Within PBEsol, Sn substituting for In (6-fold site) in InSe (Pmmn) (1 in 12) is found to have an electronic DOS in a window of about ±0.4 eV centered on the Fermi energy of 0.173 states/eV per atom.

Within HISS, tetragonal HfNi2Si2 (I4/mmm, no. 139) is found to have an electronic DOS in a window of about ±0.4 eV centered on the Fermi energy of 0.313 states/eV per atom.

Ga incorporated on the Ni sublattice (next to 8 Al, 5 Ni and 1 Ru) in orthorhombic RuCo2Ni3Al6 (Pmm2, no. 25) (1 of 6 replaced) was studied in PBEsol, where its electronic DOS in a window of about ±0.4 eV centered on the Fermi energy equals 0.445 states/eV per atom, its spin polarisation near the Fermi level equals -2.06 %, its net spin magnetization integrated over the cell equals 1.304 μB and its maximum site-projected spin moment equals 0.432 μB.

Within r²SCAN, monoclinic La4Sb3O4 (C2, no. 5) is found to have an electronic DOS in a window of about ±0.4 eV centered on the Fermi energy of 0.162 states/eV per atom.